r2SCAN+rVV10 predicts that AlMeCl2 adsorbed on bare W(110) (associative (non-dissociative) adsorption at 0.88 nm⁻²) (remark: at best metastable, as a reacted form is lower in r2SCAN+rVV10) has a shortest Al-W bond length between adsorbate and surface of 2.72 angstrom, a shortest Cl-W bond length between adsorbate and surface of 2.55 angstrom, a largest Al-Cl bond length change upon adsorption of 0.202 angstrom, a largest Al-C bond length change upon adsorption of 0.024 angstrom and a largest C-H bond length change upon adsorption of 0.003 angstrom.